## PbSrHfSnO6 (space group Pmmm)
PBE results
remark: doubtful
directionally averaged hole effective mass (harmonic mean): 1.593 m_0

## Mg6ZnS7 (space group R-3m), +2% uniaxial strain parallel to [0001]
PBEsol results
directionally averaged hole effective mass (harmonic mean): 0.956 m_0
elastic strain energy: 2.782 meV/atom
uniaxial tensile stress (negative in compression): 2.682 GPa

## Si3GeN4SeO (space group P1), under biaxial strain of +0.75% in the (100) plane
r2SCAN results
remark: doubtful
directionally averaged hole effective mass (harmonic mean): 3.468 m_0

## LuAlO3 (LuAP) (space group C2/m)
PBE results
remark: doubtful
directionally averaged hole effective mass (harmonic mean): 1.206 m_0

## Ge2Si (space group I-4m2), under biaxial strain of -1% in the (110) plane
GFN1-xTB (tight binding) results
remark: doubtful: the gap is so narrow that the bands may be inverted
directionally averaged hole effective mass (harmonic mean): 0.125 m_0

## ordered AlP0.75As0.25 (space group R3m)
r2SCAN+D4 results
directionally averaged hole effective mass (harmonic mean): 0.420 m_0

## ordered Cd0.75Zn0.25S0.5Se0.5 (space group Pm), under uniaxial strain of +1.5% in the [010] direction, other dimensions fixed
PBE results
directionally averaged hole effective mass (harmonic mean): 0.242 m_0
elastic strain energy: 0.982 meV/atom
uniaxial tensile stress (negative in compression): 1.054 GPa

## ordered In0.25Ga0.75Se0.75S0.25 (space group P3m1)
PBEsol results
directionally averaged hole effective mass (harmonic mean): 0.211 m_0

## ordered Mg0.5Cd0.5ZnSiO4 (space group C2), under biaxial strain of -0.5% in the (010) plane
PBEsol results
remark: doubtful
directionally averaged hole effective mass (harmonic mean): 2.851 m_0

## ScAlO3 (scandium aluminate) (space group R-3c)
PBEsol results
directionally averaged hole effective mass (harmonic mean): 0.908 m_0

## La2S2Te (space group I4/mmm), under 4 GPa pressure
PBE+D3 results
directionally averaged hole effective mass (harmonic mean): 0.330 m_0

## Mg4As2O9 (space group P-3c1)
PBE results
remark: doubtful
directionally averaged hole effective mass (harmonic mean): 2.679 m_0